Simulation summary

We ran r²SCAN on orthorhombic MgAl3GeN5 in Pmn21 and found that its ΔH_f is -1.26 eV per atom.